crystal & symmetry & case & method & remark & substitution energy E$_{sub}$ [eV] \\
\hline
BaH$_4$O$_2$I$_2$ & No. 15 & Te atom occupying an I lattice site, 1 in 8 & HSE06 & - & 2.24 \\
Ti$_2$In$_5$ & No. 127 & Hf atom occupying a Ti lattice site, 1 in 8 & BLYP & doubtful: it includes the strain energy of another functional's geometry & 0.00 \\
Ag$_3$PO$_4$ & No. 161 & Ge atom occupying a P lattice site, 1 in 8 & SG4 & doubtful: it includes the strain energy of another functional's geometry & 3.34 \\
LaRhIn$_2$ & No. 63 & Ru atom occupying a Rh lattice site, 1 in 8 & PBEsol & - & 0.94 \\